Relaxed structures from a DFT study of O on C's site at the Lomer edge dislocation in C (Fd-3m)

They can include metastable forms and reference structures, such as a clean host or a free molecule. Learned potentials proposed many of the starting structures, and made any amorphous part.

The defect in the dipole's cell (C559O, charge +2), relaxed in r2SCAN:
560
Lattice="12.608 -12.6352 -1.2587 12.6073 12.6352 1.2585 0 0 10.0687" pbc="T T T"
C 12.609 -11.272 -0.002
C 13.982 -10.377 -0.002
C 11.472 -10.334 -0.002
C 12.909 -7.664 -0.001
C 15.447 -7.685 -0.001
C 7.973 -7.571 -0.001
C 10.436 -7.631 -0.001
C 11.688 -6.755 -0.001
C 14.192 -6.767 -0.001
C 16.755 -6.779 -0.001
C 6.721 -6.736 -0.001
C 9.222 -6.742 -0.001
C 5.482 -4.23 -0.001
C 7.962 -4.231 -0.001
C 10.398 -4.131 -0.001
C 12.868 -4.062 0.002
C 15.416 -4.026 0.002
C 18.028 -3.97 0.001
C 20.666 -3.985 -0.006
C 6.722 -3.433 -0.002
C 4.311 -3.303 -0.002
C 9.134 -3.303 -0.002
C 11.557 -3.187 -0.001
C 14.068 -3.136 0.001
C 16.654 -3.082 0.001
C 22.025 -3.093 -0.004
C 19.354 -3.011 -0.009
C 5.921 -0.847 -0.002
C 7.519 -0.847 -0.002
C 0.984 -0.471 -0.002
C 3.496 -0.544 -0.002
C 9.942 -0.544 -0.002
C 12.452 -0.467 -0.003
C 14.985 -0.413 -0.003
C 23.667 -0.424 -0.002
C 17.619 -0.312 0.009
C 21.06 -0.317 -0.005
C 15.848 1.523 1.198
C 14.544 2.334 1.245
C 12.47 -12.159 1.257
C 14.066 -9.483 1.257
C 11.56 -9.442 1.257
C 12.868 -8.56 1.257
C 15.414 -8.598 1.257
C 10.4 -8.501 1.257
C 6.721 -5.901 1.257
C 9.222 -5.894 1.257
C 11.687 -5.872 1.258
C 14.191 -5.859 1.258
C 16.756 -5.851 1.258
C 19.336 -5.851 1.257
C 5.469 -5.066 1.257
C 7.975 -5.067 1.257
C 10.435 -5.001 1.257
C 12.91 -4.961 1.258
C 15.449 -4.941 1.258
C 18.043 -4.905 1.257
C 6.721 -2.624 1.257
C 4.377 -2.437 1.257
C 9.065 -2.437 1.257
C 11.463 -2.294 1.257
C 13.977 -2.236 1.266
C 16.594 -2.182 1.27
C 22.102 -2.192 1.256
C 19.451 -2.137 1.255
C 5.636 -1.674 1.257
C 7.806 -1.674 1.257
C 3.316 -1.432 1.257
C 10.124 -1.43 1.257
C 12.593 -1.35 1.258
C 15.142 -1.274 1.261
C 23.53 -1.31 1.256
C 17.788 -1.206 1.258
C 20.905 -1.204 1.254
C 5.167 1.19 1.257
C 8.27 1.191 1.257
C 2.534 1.312 1.257
C 10.897 1.316 1.256
C 13.419 1.376 1.25
C 22.741 1.434 1.256
C 18.232 1.641 1.258
C 20.417 1.673 1.253
C 6.72 2.075 1.257
C 3.976 2.187 1.257
C 9.461 2.188 1.257
C 12.055 2.264 1.256
C 16.974 2.432 1.27
C 21.679 2.44 1.257
C 19.319 2.611 1.263
C 5.428 4.907 1.257
C 8.017 4.905 1.257
C 10.604 4.949 1.256
C 13.138 4.977 1.255
C 15.613 5.01 1.256
C 18.074 5.066 1.258
C 6.724 5.847 1.256
C 9.301 5.852 1.256
C 11.86 5.869 1.256
C 14.363 5.882 1.257
C 16.828 5.896 1.257
C 15.654 8.505 1.257
C 10.65 8.6 1.256
C 13.19 8.567 1.257
C 14.496 9.447 1.257
C 11.994 9.488 1.256
C 12.609 -11.272 2.516
C 13.982 -10.378 2.516
C 11.472 -10.334 2.516
C 12.909 -7.664 2.516
C 15.447 -7.685 2.516
C 7.973 -7.571 2.515
C 10.436 -7.631 2.516
C 11.688 -6.756 2.516
C 14.192 -6.767 2.516
C 16.755 -6.779 2.516
C 6.721 -6.736 2.515
C 9.222 -6.742 2.515
C 5.482 -4.23 2.516
C 7.962 -4.231 2.516
C 10.398 -4.131 2.516
C 12.867 -4.064 2.516
C 15.415 -4.03 2.516
C 18.033 -3.976 2.516
C 20.678 -3.996 2.516
C 6.722 -3.433 2.516
C 4.311 -3.303 2.516
C 9.133 -3.303 2.516
C 11.556 -3.187 2.516
C 14.066 -3.137 2.516
C 16.656 -3.088 2.516
C 22.031 -3.095 2.516
C 19.371 -3.021 2.516
C 5.921 -0.847 2.516
C 7.518 -0.847 2.516
C 0.985 -0.471 2.516
C 3.496 -0.544 2.516
C 9.939 -0.543 2.516
C 12.437 -0.463 2.516
C 18.01 -0.533 2.515
C 14.925 -0.384 2.516
C 23.671 -0.425 2.516
C 21.072 -0.318 2.516
C 4.999 0.313 2.516
C 8.439 0.313 2.516
C 2.394 0.428 2.516
C 11.037 0.432 2.516
C 13.549 0.491 2.516
C 22.57 0.547 2.516
O 15.924 0.693 2.516
C 18.554 0.803 2.515
C 20.171 0.855 2.516
C 6.72 2.999 2.516
C 4.042 3.091 2.516
C 9.397 3.092 2.516
C 11.976 3.158 2.516
C 14.474 3.216 2.516
C 16.908 3.309 2.516
C 21.742 3.304 2.516
C 19.323 3.425 2.516
C 5.41 3.973 2.516
C 8.032 3.972 2.515
C 10.633 4.038 2.516
C 13.172 4.085 2.516
C 15.645 4.142 2.516
C 18.085 4.229 2.516
C 20.567 4.227 2.516
C 16.829 6.743 2.516
C 9.308 6.777 2.515
C 11.865 6.774 2.515
C 14.366 6.763 2.516
C 15.617 7.635 2.516
C 8.03 7.721 2.513
C 10.613 7.689 2.515
C 13.146 7.671 2.515
C 14.587 10.339 2.516
C 12.081 10.382 2.515
C 13.451 11.277 2.515
C 12.469 -12.159 3.775
C 14.066 -9.483 3.774
C 11.56 -9.442 3.775
C 12.868 -8.56 3.774
C 15.414 -8.598 3.774
C 10.4 -8.501 3.774
C 6.721 -5.901 3.774
C 9.222 -5.894 3.774
C 11.687 -5.872 3.774
C 14.191 -5.859 3.774
C 16.756 -5.851 3.774
C 19.336 -5.851 3.775
C 5.47 -5.066 3.774
C 7.975 -5.067 3.774
C 10.435 -5.001 3.774
C 12.91 -4.962 3.774
C 15.449 -4.941 3.774
C 18.043 -4.905 3.774
C 6.721 -2.624 3.775
C 4.377 -2.437 3.775
C 9.065 -2.438 3.775
C 11.463 -2.294 3.774
C 13.977 -2.236 3.766
C 16.595 -2.183 3.761
C 22.101 -2.192 3.776
C 19.449 -2.136 3.777
C 5.636 -1.674 3.775
C 7.806 -1.674 3.775
C 3.316 -1.432 3.775
C 10.124 -1.431 3.775
C 12.594 -1.35 3.774
C 15.142 -1.274 3.77
C 23.53 -1.309 3.775
C 17.792 -1.208 3.773
C 20.905 -1.203 3.778
C 5.167 1.19 3.774
C 8.27 1.191 3.775
C 2.534 1.312 3.775
C 10.897 1.316 3.776
C 13.419 1.376 3.781
C 22.741 1.434 3.775
C 15.848 1.523 3.833
C 18.232 1.64 3.773
C 20.417 1.673 3.778
C 6.72 2.075 3.775
C 3.976 2.187 3.774
C 9.461 2.188 3.775
C 12.055 2.264 3.776
C 14.544 2.334 3.786
C 16.973 2.432 3.761
C 21.679 2.44 3.775
C 19.319 2.611 3.768
C 5.428 4.906 3.774
C 8.018 4.904 3.775
C 10.605 4.949 3.775
C 13.138 4.977 3.776
C 15.613 5.01 3.775
C 18.074 5.066 3.774
C 6.725 5.846 3.774
C 9.301 5.852 3.775
C 11.86 5.869 3.775
C 14.363 5.882 3.775
C 16.828 5.896 3.774
C 15.655 8.504 3.774
C 10.654 8.598 3.775
C 13.191 8.566 3.774
C 14.497 9.447 3.774
C 11.996 9.487 3.774
C 12.608 -11.272 5.033
C 13.982 -10.378 5.033
C 11.471 -10.335 5.033
C 12.909 -7.664 5.033
C 15.447 -7.685 5.033
C 7.973 -7.571 5.032
C 10.436 -7.631 5.033
C 11.688 -6.756 5.033
C 14.192 -6.767 5.033
C 16.755 -6.779 5.033
C 6.721 -6.737 5.032
C 9.222 -6.742 5.032
C 5.482 -4.231 5.033
C 7.962 -4.231 5.033
C 10.398 -4.131 5.033
C 12.868 -4.062 5.03
C 15.416 -4.026 5.029
C 18.028 -3.97 5.03
C 20.665 -3.985 5.037
C 6.722 -3.433 5.033
C 4.311 -3.303 5.033
C 9.133 -3.304 5.033
C 11.557 -3.187 5.032
C 14.068 -3.136 5.03
C 16.654 -3.082 5.031
C 22.025 -3.093 5.035
C 19.354 -3.012 5.041
C 5.921 -0.847 5.033
C 7.519 -0.847 5.033
C 0.984 -0.471 5.033
C 3.496 -0.544 5.033
C 9.942 -0.544 5.034
C 12.452 -0.467 5.034
C 14.985 -0.413 5.034
C 23.667 -0.424 5.034
C 17.62 -0.313 5.022
C 21.06 -0.317 5.036
C 4.999 0.313 5.033
C 8.44 0.313 5.033
C 2.394 0.428 5.033
C 11.042 0.431 5.034
C 13.569 0.486 5.036
C 22.564 0.547 5.033
C 16.08 0.556 5.021
C 18.531 0.843 5.036
C 20.134 0.843 5.034
C 6.721 2.999 5.033
C 4.042 3.091 5.033
C 9.397 3.092 5.034
C 11.977 3.157 5.035
C 14.473 3.214 5.045
C 16.911 3.306 5.036
C 21.742 3.304 5.033
C 19.323 3.426 5.03
C 5.41 3.973 5.033
C 8.033 3.972 5.034
C 10.634 4.037 5.034
C 13.173 4.084 5.037
C 15.646 4.139 5.033
C 18.086 4.228 5.029
C 20.567 4.227 5.03
C 16.829 6.743 5.033
C 9.308 6.777 5.034
C 11.865 6.774 5.034
C 14.367 6.763 5.034
C 15.618 7.635 5.033
C 8.03 7.721 5.036
C 10.613 7.689 5.034
C 13.146 7.671 5.033
C 14.587 10.339 5.033
C 12.081 10.382 5.033
C 13.451 11.277 5.033
C 12.469 -12.159 6.292
C 14.066 -9.482 6.292
C 11.56 -9.442 6.292
C 12.868 -8.56 6.292
C 15.414 -8.598 6.292
C 10.4 -8.501 6.292
C 6.721 -5.902 6.292
C 9.222 -5.895 6.291
C 11.687 -5.872 6.291
C 14.192 -5.857 6.291
C 16.755 -5.848 6.291
C 19.334 -5.848 6.292
C 5.47 -5.066 6.292
C 7.975 -5.068 6.292
C 10.435 -5.002 6.291
C 12.91 -4.961 6.29
C 15.448 -4.94 6.291
C 18.04 -4.902 6.291
C 6.721 -2.624 6.292
C 4.377 -2.437 6.292
C 9.066 -2.438 6.292
C 11.465 -2.295 6.292
C 13.977 -2.247 6.29
C 16.584 -2.18 6.289
C 22.087 -2.186 6.293
C 19.349 -2.076 6.292
C 5.636 -1.674 6.292
C 7.806 -1.674 6.292
C 3.316 -1.432 6.292
C 10.126 -1.432 6.292
C 12.599 -1.355 6.292
C 15.137 -1.302 6.291
C 23.526 -1.308 6.292
C 17.773 -1.189 6.288
C 20.893 -1.192 6.293
C 5.167 1.19 6.292
C 8.271 1.191 6.292
C 2.534 1.312 6.292
C 10.903 1.314 6.293
C 13.435 1.37 6.294
C 15.91 1.449 6.293
C 22.741 1.435 6.292
C 18.24 1.673 6.293
C 20.416 1.673 6.292
C 6.72 2.075 6.292
C 3.976 2.187 6.292
C 9.463 2.187 6.292
C 12.062 2.261 6.293
C 14.57 2.31 6.294
C 16.981 2.44 6.292
C 21.677 2.438 6.291
C 19.328 2.621 6.29
C 5.428 4.907 6.292
C 8.017 4.905 6.292
C 10.605 4.949 6.293
C 13.138 4.977 6.294
C 15.615 5.008 6.293
C 18.074 5.065 6.291
C 6.724 5.847 6.292
C 9.301 5.852 6.293
C 11.86 5.869 6.293
C 14.364 5.881 6.292
C 16.829 5.896 6.291
C 15.655 8.504 6.292
C 10.65 8.6 6.293
C 13.19 8.567 6.292
C 14.497 9.447 6.292
C 11.994 9.488 6.292
C 12.608 -11.272 7.55
C 13.982 -10.377 7.55
C 15.447 -7.684 7.55
C 16.755 -6.778 7.55
C 12.866 -4.065 7.55
C 15.414 -4.028 7.55
C 11.557 -3.188 7.55
C 14.065 -3.143 7.55
C 16.651 -3.085 7.55
C 12.457 -0.468 7.55
C 14.992 -0.418 7.55
C 13.578 0.48 7.55
C 16.094 0.549 7.55
C 14.485 3.201 7.55
C 15.65 4.137 7.55
C 18.088 4.23 7.55
C 20.57 4.229 7.55
C 11.471 -10.335 7.55
C 12.91 -7.663 7.55
C 7.973 -7.571 7.551
C 10.436 -7.63 7.55
C 11.688 -6.755 7.55
C 14.192 -6.766 7.55
C 6.721 -6.737 7.551
C 9.222 -6.742 7.551
C 5.482 -4.231 7.55
C 7.962 -4.231 7.55
C 10.398 -4.131 7.55
C 18.023 -3.968 7.55
C 20.652 -3.974 7.55
C 6.722 -3.433 7.55
C 4.311 -3.303 7.55
C 9.133 -3.304 7.55
C 22.018 -3.09 7.55
C 19.338 -3 7.55
C 5.922 -0.847 7.55
C 7.52 -0.848 7.55
C 0.984 -0.471 7.55
C 3.496 -0.544 7.55
C 9.944 -0.544 7.55
C 23.666 -0.424 7.55
C 17.605 -0.309 7.55
C 21.059 -0.313 7.55
C 4.999 0.313 7.55
C 8.44 0.313 7.55
C 2.394 0.428 7.55
C 11.045 0.429 7.55
C 22.562 0.547 7.55
C 18.529 0.846 7.55
C 20.131 0.845 7.55
C 6.721 3 7.55
C 4.042 3.092 7.55
C 9.398 3.091 7.55
C 11.98 3.155 7.55
C 16.914 3.308 7.55
C 21.743 3.304 7.55
C 19.328 3.431 7.55
C 5.409 3.973 7.55
C 8.032 3.972 7.55
C 10.635 4.037 7.55
C 13.178 4.079 7.55
C 16.829 6.743 7.55
C 9.305 6.78 7.551
C 11.863 6.775 7.551
C 14.367 6.763 7.55
C 15.618 7.635 7.55
C 8.025 7.725 7.553
C 10.611 7.69 7.551
C 13.146 7.671 7.55
C 14.586 10.339 7.55
C 12.078 10.383 7.551
C 13.45 11.277 7.55
C 12.469 -12.159 8.808
C 14.066 -9.483 8.808
C 11.56 -9.442 8.808
C 12.868 -8.56 8.809
C 15.414 -8.598 8.809
C 10.4 -8.501 8.809
C 6.721 -5.901 8.809
C 9.222 -5.894 8.809
C 11.687 -5.872 8.809
C 14.192 -5.857 8.809
C 16.755 -5.848 8.809
C 19.334 -5.848 8.808
C 5.469 -5.066 8.809
C 7.975 -5.067 8.809
C 10.435 -5.001 8.809
C 12.91 -4.961 8.81
C 15.448 -4.94 8.809
C 18.04 -4.902 8.809
C 6.721 -2.624 8.809
C 4.377 -2.437 8.809
C 9.066 -2.438 8.808
C 11.465 -2.295 8.808
C 13.977 -2.247 8.809
C 16.584 -2.18 8.811
C 22.087 -2.186 8.807
C 19.349 -2.076 8.808
C 5.636 -1.674 8.809
C 7.806 -1.674 8.809
C 3.316 -1.432 8.809
C 10.126 -1.432 8.808
C 12.599 -1.355 8.808
C 15.137 -1.302 8.809
C 23.526 -1.308 8.808
C 17.772 -1.189 8.812
C 20.893 -1.191 8.807
C 5.167 1.19 8.809
C 8.271 1.191 8.808
C 2.534 1.312 8.809
C 10.903 1.314 8.808
C 13.435 1.37 8.806
C 15.91 1.449 8.807
C 22.741 1.435 8.808
C 18.24 1.673 8.807
C 20.416 1.673 8.808
C 6.72 2.075 8.809
C 3.975 2.187 8.809
C 9.463 2.187 8.808
C 12.063 2.261 8.807
C 14.57 2.31 8.806
C 16.981 2.44 8.808
C 21.677 2.437 8.809
C 19.328 2.621 8.81
C 5.428 4.907 8.809
C 8.017 4.906 8.809
C 10.604 4.949 8.808
C 13.138 4.977 8.806
C 15.615 5.008 8.807
C 18.074 5.065 8.809
C 6.723 5.848 8.809
C 9.301 5.852 8.809
C 11.86 5.868 8.808
C 14.364 5.881 8.808
C 16.829 5.896 8.809
C 15.654 8.505 8.809
C 10.646 8.602 8.809
C 13.189 8.567 8.809
C 14.496 9.447 8.809
C 11.992 9.488 8.809
C 4.999 0.313 10.067
C 8.439 0.313 10.067
C 2.394 0.428 10.067
C 11.042 0.431 10.066
C 13.569 0.486 10.064
C 22.564 0.547 10.067
C 16.08 0.557 10.079
C 18.531 0.843 10.064
C 20.134 0.843 10.067
C 6.72 3 10.067
C 4.042 3.092 10.067
C 9.397 3.092 10.067
C 11.977 3.157 10.065
C 14.473 3.214 10.055
C 16.911 3.306 10.063
C 21.742 3.304 10.067
C 19.324 3.426 10.07
C 5.409 3.973 10.067
C 8.032 3.972 10.067
C 10.634 4.037 10.066
C 13.173 4.084 10.063
C 15.646 4.139 10.067
C 18.086 4.228 10.07
C 20.568 4.227 10.07
C 16.829 6.743 10.067
C 9.305 6.78 10.066
C 11.864 6.775 10.066
C 14.366 6.763 10.067
C 15.617 7.635 10.067
C 8.025 7.725 10.064
C 10.611 7.689 10.066
C 13.146 7.671 10.067
C 14.586 10.339 10.067
C 12.078 10.383 10.067
C 13.45 11.277 10.067
